[PET-MAD-S 1.6 (machine-learned potential)] Ga6P2AsSb3 (space group P3m1): bulk modulus = 59 GPa
[r²SCAN+D3(BJ)] La₄TeSe₃S₂ (space group Pm): crystal density = 4.972 g/cc, mean nearest-neighbor separation = 2.941 Å, lattice parameter a = 7.652 Å, b lattice parameter = 4.421 Å, cell parameter along the c axis = 10.03 Å, angle β between the conventional lattice vectors a and c = 104.4 °
[HSE06] Ti₄NiPd (space group P4/mmm) (remark: without LO-TO splitting): highest optical phonon frequency at Γ = 331 cm-1
[PBEsol] SnPb₂SiO₈ (space group P2/m): bulk modulus = 173 GPa
[r2SCAN] SrMg₂PtZn (space group I4mm): room-temperature resistivity = 14.0 micro-ohm cm
[HSE06] δ′-Ti2N (space group I41/amd), +2% biaxial strain in the (001) plane, other dimensions held (remark: without LO-TO splitting): highest optical phonon frequency at Γ = 646 cm-1
[MACE-MPA-0 (machine-learned potential)] Nb₂CuGe (space group P4/mmm): c44 = 100.6 GPa, Poisson's ratio from the Hill-averaged bulk and shear moduli = 0.382
[r²SCAN+rVV10] CdSn₂I₆ (space group C2/m): cell volume per atom = 39.3 A^3/atom